Calculated properties

Crystal	Symmetry	Case	Theory	Result	experiment
fluorite ceric oxide	-	+1.5% (001) biaxial strain	r²SCAN	calculated density 6.971 g/cm³; average distance from each atom to its closest neighbor 2.370 Å; minimum first-shell coordination distance d_min of Ce 2.370 Å; longest Ce–neighbour distance in the first coordination sphere 2.370 Å; strain component in the direction normal to (001) -0.847 %	unstrained CeO2 (Fm-3m): density 7.3 g/cm³ (approximate)
Zn2SeTe	P-4m2	-2.4% biaxial strain in the (001) plane	GGA-PBEsol	lattice parameter along the a axis 4.046 Å; unit cell dimension c 5.998 Å; calculated density 5.705 g/cm³; average distance from each atom to its closest neighbor 2.486 Å; minimum first-shell coordination distance d_min of Se 2.453 Å; longest Se–neighbour distance in the first coordination sphere 2.453 Å	-